{"compound": "Ni2Pt2TiSi3", "space_group": "P2", "method": "PET-OMat-S (machine-learned potential)", "remark": "doubtful: the cell and its end members may not have kept one structure", "Ni₄TiSi₃–Pt₄TiSi₃ mixing energy (Cmm2 endmembers as reference) [meV/atom]": 13.01}